Compound	Symmetry	System	Method	Net spin on all the C atoms [electrons]	Net spin on all the Os atoms [electrons]	Net spin on all the Si atoms [electrons]
4H-SiC	P63mc	Os on Si's site, 4H polytype, charge +2, spin 1, on the quasi-cubic site of Si, about C3v symmetry	HSE06	0.45	1.20	0.35